formula & case & theory & remark & removal energy (at the easiest site found, with any ligands taken from the surface) [eV] \\
\hline
initially clean Ag(100) after adsorption of 6.0 Br atoms per nm² & removal of one surface atom as AgBr(g), 1.33 nm² supercell & RPBE//r2SCAN+rVV10 & not checked against measurements; an upper bound & 1.49 \\
initially clean Ru(0001) after adsorption of 5.3 O atoms per nm² & removal of one surface atom as RuO3(g), 0.76 nm² supercell & rev-vdW-DF2//r2SCAN+rVV10 & not checked against measurements; an upper bound & 8.92 \\
initially clean Rh(100) after adsorption of 3.5 O atoms per nm² & removal of one surface atom as Rh(g), 1.15 nm² supercell & RPBE//r2SCAN+rVV10 & not checked against measurements; an upper bound & 5.19 \\
fluorinated monoclinic ZrO$_2$(001) carrying 7.5 μ-F per nm², after 1.9 HF per nm² have adsorbed & removal of one surface atom as ZrF4(g), 1.07 nm² supercell & HSE06//r2SCAN+rVV10 & not checked against measurements; an upper bound & 3.79 \\
initially bare TiN(100), after adsorbing 8.4 F per nm² & removal of one surface atom as NF3(g), 0.71 nm² cell & rev-vdW-DF2//r2SCAN+rVV10 & not checked against measurements; an upper bound & 12.54 \\
initially bare α-quartz SiO2(0001), closed by siloxane bridges, after adsorbing 2.8 HF per nm² & removal of one surface atom as H2O(g), 1.44 nm² cell & HSE06//r2SCAN+rVV10 & not checked against measurements; a rebuilt layer, which a real surface needn't reach; an upper bound & 1.65 \\
initially clean Al(100) after adsorption of 25.1 F atoms per nm² & removal of one surface atom as AlF3(g), 1.27 nm² supercell & rev-vdW-DF2//r2SCAN+rVV10 & not checked against measurements; a rebuilt layer, which a real surface needn't reach; an upper bound & 4.55 \\
F/NiAl(110) with 13.0 F atoms nm⁻² adsorbed on the originally clean surface & removal of one surface atom as NiF2(g), 0.92 nm² supercell & rev-vdW-DF2//r2SCAN+rVV10 & not checked against measurements; a rebuilt layer, which a real surface needn't reach; an upper bound & 7.22 \\
initially bare Si(100), with buckled dimers (p(2×2)), after adsorbing 5.1 F per nm² & removal of one surface atom as SiF2(g), 1.18 nm² cell & rev-vdW-DF2//r2SCAN+rVV10 & not checked against measurements; an upper bound & 4.03 \\
initially bare Mo(110), after adsorbing 10.7 F per nm² & removal of one surface atom as MoF6(g), 0.84 nm² cell & RPBE//r2SCAN+rVV10 & not checked against measurements; an upper bound & 4.78 \\
initially clean Cu(100) after adsorption of 15.8 Cl atoms per nm² & removal of one surface atom as CuCl(g), 1.01 nm² supercell & RPBE//r2SCAN+rVV10 & not checked against measurements; a rebuilt layer, which a real surface needn't reach; an upper bound & 1.69 \\
initially bare (10$\bar{1}$0)-oriented AlN after a surface uptake of 4.3 × 10¹⁴ HF/cm² & removal of one surface atom as NH3(g), 0.93 nm² supercell & r2SCAN+rVV10 & not checked against measurements; an upper bound & 6.66 \\
hydroxylated MgO (111) facet (initially 13.1 bridging OH/nm²) at a surface uptake of 8.7 HF/nm² & removal of one surface atom as MgF2(g), 0.92 nm² supercell & r2SCAN+rVV10 & not checked against measurements; a rebuilt layer, which a real surface needn't reach; an upper bound & 7.39 \\
Si$_{0.5}$Ge$_{0.5}$(100)-(2×1) bearing one H on each dimer atom, following adsorption of 3.3 HCl per square nanometre & removal of one surface atom as SiCl4(g), 1.23 nm² supercell & HSE06//r2SCAN+rVV10 & not checked against measurements; a rebuilt layer, which a real surface needn't reach; an upper bound; one random arrangement of the alloy & -0.07 \\
originally unterminated anatase TiO$_2$(101) in which 2.6 oxygen atoms per nm² have each been exchanged for 2 fluorine & removal of one surface atom as TiF4(g), 1.16 nm² supercell & RPBE//r2SCAN+rVV10 & not checked against measurements; an upper bound & 1.22 \\
hydroxylated wurtzite ZnO(0001) with 5.6 bridging OH per nm², in which 1.8 OH per nm² have been swapped for F & removal of one surface atom as ZnF2(g), 1.08 nm² supercell & r2SCAN+rVV10 & not checked against measurements; an upper bound; the polar slab has an unscreened field & 4.69 \\
initially clean W(110) after adsorption of 3.5 O atoms per nm² & removal of one surface atom as WO3(g), 0.85 nm² supercell & RPBE//r2SCAN+rVV10 & not checked against measurements; an upper bound & 9.11 \\
rearranged form of amorphous HfO2 with F, after adsorbing 1.7 HF per nm² & removal of one surface atom as HfF4(g), 1.20 nm² cell & rev-vdW-DF2//r2SCAN+rVV10 & not checked against measurements; a rebuilt layer, which a real surface needn't reach; an upper bound; one patch of a glass that a learned potential made & 3.36 \\
initially clean Ge(100)-p(2×2) with buckled dimers after adsorption of 12.5 Br atoms per nm² & removal of one surface atom as GeBr4(g), 1.28 nm² supercell & r2SCAN+rVV10 & not checked against measurements; a rebuilt layer, which a real surface needn't reach; an upper bound & 2.08 \\
initially clean Ir(111) after adsorption of 11.8 Cl atoms per nm² & removal of one surface atom as IrCl3(g), 0.76 nm² supercell & rev-vdW-DF2//r2SCAN+rVV10 & not checked against measurements; a rebuilt layer, which a real surface needn't reach; an upper bound & 2.88 \\
initially bare amorphous InGaZnO4, after adsorbing 7.7 HBr per nm² & removal of one surface atom as ZnBr2(g), 1.16 nm² cell & r2SCAN+rVV10 & not checked against measurements; a rebuilt layer, which a real surface needn't reach; an upper bound; one patch of a glass that a learned potential made & 1.92 \\
4H-SiC(0001), with one H on each top Si atom, after adsorbing 8.1 H per nm² & removal of one surface atom as CH4(g), 0.98 nm² supercell & HSE06//r2SCAN+rVV10 & not checked against measurements; a rebuilt layer, which a real surface needn't reach; an upper bound; on the hexagonally stacked one of this polytype's two terraces & 2.92 \\
GaN(0001), with OH on three in four of the top Ga atoms and H2O on the rest, after adsorbing 3.8 HF per nm² & removal of one surface atom as GaF3(g), 1.05 nm² cell & rev-vdW-DF2//r2SCAN+rVV10 & not checked against measurements; a rebuilt layer, which a real surface needn't reach; an upper bound; the polar slab has an unscreened field; the starting surface has a lower form & 2.59 \\
rearranged fluorinated β-Ga$_2$O$_3$(010) (terminal F and μ-F) + 4.4 adsorbed HF/nm² & removal of one surface atom as GaF3(g), 1.37 nm² supercell & RPBE//r2SCAN+rVV10 & not checked against measurements; a rebuilt layer, which a real surface needn't reach; an upper bound & 0.94 \\
initially clean diamond(100)-(2×1) with symmetric dimers after adsorption of 2.0 F atoms per nm² & removal of one surface atom as CF2(g), 1.01 nm² supercell & RPBE//r2SCAN+rVV10 & not checked against measurements; an upper bound; its electronic state is in doubt; r2SCAN+rVV10's magnetism here may be an artefact & 7.35 \\
reconstructed clean β-Si$_3$N$_4$(0001) surface after replacement of 4.0 N atoms per nm² with 3 F each & removal of one surface atom as SiF4(g), 1.50 nm² supercell & RPBE//r2SCAN+rVV10 & not checked against measurements; a rebuilt layer, which a real surface needn't reach; an upper bound & 4.19 \\
H/InP(110) with 10.9 H atoms nm⁻² adsorbed on the originally clean surface & removal of one surface atom as PH3(g), 1.47 nm² supercell & RPBE//r2SCAN+rVV10 & not checked against measurements; a rebuilt layer, which a real surface needn't reach; an upper bound & 0.29 \\
initially bare bixbyite Y2O3(111), after adsorbing 6.2 HF per nm² & removal of one surface atom as H2O(g), 1.94 nm² cell & RPBE//r2SCAN+rVV10 & not checked against measurements; a rebuilt layer, which a real surface needn't reach; an upper bound & 0.37 \\
(010) face of orthorhombic NiSi (Pnma, b shortest), initially bare, with fluorine adsorbed at an areal density of 14.2 atoms nm⁻² & removal of one surface atom as NiF2(g), 1.13 nm² supercell & rev-vdW-DF2//r2SCAN+rVV10 & not checked against measurements; a rebuilt layer, which a real surface needn't reach; an upper bound; the starting surface has a lower form & 5.57 \\
initially bare CoSi2(111), ending in a Si-Co-Si trilayer, after adsorbing 24.6 H per nm² & removal of one surface atom as SiH4(g), 1.10 nm² supercell & r2SCAN+rVV10 & not checked against measurements; a rebuilt layer, which a real surface needn't reach; an upper bound & 0.02 \\
initially clean Pt(111) after adsorption of 30.0 H atoms per nm² & removal of one surface atom as PtH3(g), 0.80 nm² supercell & r2SCAN+rVV10 & not checked against measurements; a rebuilt layer, which a real surface needn't reach; an upper bound & 3.94 \\
S/RuAl(110) with 4.0 S atoms nm⁻² adsorbed on the originally clean surface & removal of one surface atom as Ru(g), 1.00 nm² supercell & RPBE//r2SCAN+rVV10 & not checked against measurements; an upper bound; r2SCAN+rVV10's magnetism here may be an artefact & 7.14 \\